Computed values

Crystal  Method  W_sep [J m⁻²]  Shortest distance across the interface [Å]  Interface dipole [eV]
Sr2SnS4(010) grown on hexagonal CdS(11-20)  r²SCAN+rVV10  0.511  2.59  -1.44
GdAlO3(110) grown on rhombohedral LaAlO3(0001), lattice match 3  r²SCAN+rVV10  4.13  1.88  0.326
Pb2OClF(001) grown on hexagonal CdSe(11-20)  r²SCAN+rVV10  0.522  2.27  -0.245
CaMg2N2(0001) grown on cubic HfO2(111)  r²SCAN+rVV10  1.71  1.97  -0.976